Crystal  Space group  Theory  Remark  Top optical phonon [cm⁻¹]
rhombohedral InGaSbBi  R3m, no. 160  LDA  without LO-TO splitting  197
In4GaAs2Sb3  Cm  SevenNet-0+D3(BJ) (machine-learned potential)  without LO-TO splitting  213
monoclinic PtPdCu2  C2/m, no. 12  SevenNet-l3i5 (machine-learned potential)  without LO-TO splitting  211
Ti2CoAl3  P4mm  MACE-MPA-0 (machine-learned potential)  without LO-TO splitting  373